Crystal	Space group	Theory	Formation energy per atom [eV atom⁻¹]
rhombohedral Al$_2$N	R$\bar{3}$m	HSE06+D3(BJ)	-0.66